Calculated properties

With r²SCAN+rVV10, we obtain for the reaction C=C + HF → C(F)-CH of one molecule with one C=C bond in a-C:H with a hydrogen content of 36 at.% (simulation cell C₉₆H₅₄) (at one 1.35 Å bond picked as typical, with the attacked C bonded to 3 C, and the double bond's other C to 1 H and 2 C at angles of 120° and 124° to the bond, with the molecule beside it, before it reacts) (remark: the glass is a bond-switching model) an attacked-C Bader charge of 0.07 e, a Bader charge of the double bond's other C of -0.11 e, a Bader charge of the molecule-derived F of -0.80 e and a Bader charge on the transferred H atom of 0.76 e.